Simulation summary

monoclinic TaMoSe4 (No. 8), free-standing 2D crystal, 1 layer | r2SCAN+SOC (remark: doubtful: it includes the strain energy of another functional's geometry) | formation enthalpy -0.8 eV/atom
Ti2NbPt3 (Imma), (001) surface, 11.8 Å film | DFT (r2SCAN) | E_surf 2.5 J/m^2